Computed values

1. triclinic As1 B5 P2 Sb2 [#1]: HSE03 hole eff. mass (directional harmonic avg.) 0.321 m₀, Voigt–Reuss–Hill shear modulus 128.7 GPa, VRH-averaged elastic modulus E 294.7 GPa, Poisson's ratio (Hill) 0.144, empirically predicted hardness HV 19.44 GPa, polycrystalline longitudinal elastic wave velocity vl 7.821 km/s
2. tetragonal ordered CdSn0.5Si0.5As2 [#82]: DFT-PBEsol bulk modulus B 61 GPa
3. Mg3IrZn8 [P3m1], neutral Zn-on-Mg antisite (next to 3 Ir, 1 Mg and 12 Zn), 36-atom cell: optPBE-vdW DOS near EF (about ±0.4 eV) 0.264 states/eV per atom
4. monoclinic calcium metavanadate (CaV2O6) [#12], Cd dopant on a vanadium site, substituted fraction x = 1/6: DFT-PBEsol substitutional energy 11.19 eV
5. rhombohedral Rh3 Sc1 Si7 [#167], Ge dopant on a Si site (8-fold site), substituted fraction x = 1/28: PET-OMat-S (machine-learned potential) substitutional energy 0.40 eV
6. orthorhombic hafnium germanate (HfGeO4) [#18]: sX-LDA computed energy band gap 4.86 eV
7. TiNbCN [C2/m], (100) surface, 8.7 Å film: r2SCAN+rVV10 surface formation energy 1.84 J/m^2
8. PdIn [Pm-3m], Ca substituting for In, 1 in 16: WC (remark: doubtful: it includes the strain energy of another functional's geometry) substitutional energy -0.89 eV
9. orthorhombic lanthanum orthoferrite, Zr dopant on a La site, substituted fraction x = 1/8: optB88-vdW DOS near EF (about ±0.4 eV) 0.622 states/eV per atom, spin polarisation of the electronic states near the Fermi level -53.42 %, total spin magnetic moment of the cell 30.42 Bohr magnetons, largest on-site spin moment 3.407 Bohr magnetons
10. HfZr3Si8 [Cm]: DFT-r2SCAN volume 16.6 A^3/atom
11. monoclinic Al1 Au3 In1 [#11]: DFT-r2SCAN volume 19.0 A^3/atom
12. rhombohedral Bi1 In1 Se2 (10-10) [#166], 8.5 Å thick film: DFT-PBEsol surface formation energy 0.43 J/m^2
13. thortveitite-type indium germanate [#12]: evGW0@PBEsol computed largest eigenvalue gap in the neighborhood of the Fermi level 4.084 eV, computed gap between the highest occupied and lowest unoccupied levels 4.084 eV; vs expt.: band gap 4.43 eV
14. wurtz-stannite Ag2CdSiS4, Tl dopant on a Cd site, substituted fraction x = 1/4: M08-HX computed gap between the highest occupied and lowest unoccupied levels 2.641 eV, total spin magnetic moment of the cell 1 Bohr magnetons, largest on-site spin moment 0.259 Bohr magnetons
15. MgScGa [Pnma], (001) surface, 16.6 Å film: DFT (LDA) DOS near EF (about ±0.2 eV) 0.749 states/eV per atom
16. rhombohedral ordered In0.25Ga0.75Se0.75S0.25 [#160], Cd dopant on a Ga site (next to 1 Ga and 3 S), substituted fraction x = 1/12: r2SCAN+D3(BJ) substitutional energy 0.89 eV
17. rhombohedral calcium fluorosilicate (CaSiF6) [#148], neutral O interstitial defect, 32 atoms per supercell: DFT-HSE06 computed largest eigenvalue gap in the neighborhood of the Fermi level 6.713 eV, computed gap between the highest occupied and lowest unoccupied levels 6.713 eV
18. cubic Bi1 Ga4 P3 [#215]: evGW@r2SCAN computed energy band gap 0.74 eV
19. monoclinic Br1 Na1 O2 S1 (010) [#11], 8.2 Å thick film: DFT (LDA) valence band maximum below the vacuum level 6.67 eV
20. monoclinic Cu1 F8 Sr2 [#12]: SevenNet-l3i5 (machine-learned potential) volume 15.7 A^3/atom
21. orthorhombic C1 Se2 Y4 [#65]: DFT-PBEsol DOS near EF (about ±0.4 eV) 0.585 states/eV per atom
22. tetragonal Co3 Ir2 (110) [#139], 7.5 Å thick film: DFT-HSE06 computed energy band gap 0.00 eV
23. ZnHgSe2 [Cm]: PBE0 mixing enthalpy with respect to P63mc ZnSe and P63mc HgSe 18.08 meV per atom
24. NaCl-type potassium hydride: DFT (LDA) Voigt–Reuss–Hill shear modulus 12.64 GPa, VRH-averaged elastic modulus E 30.58 GPa, C11 39.90 GPa, C12 6.40 GPa, C44 10.45 GPa, Poisson's ratio (Hill) 0.210